Simulation summary

[PBEsol on r2SCAN geometries] silicon (100) (clean p(2×2) buckled-dimer starting surface, added fluorine coverage 13.5 nm⁻²), one impact of a neutral 25 eV Xe atom, incident at 0° to the surface normal, trajectory 0.72 Å from F (height 1.0 Å above the top) and 1.81 Å from Si (depth 0.2 Å below the top), 0 K slab (remark: not checked against measurements; a longer run might end differently; one trajectory, not a mean): lasting energy change (of the relaxed slab and whatever left it, at rest, over the untouched slab and the free projectile) = 3.72 eV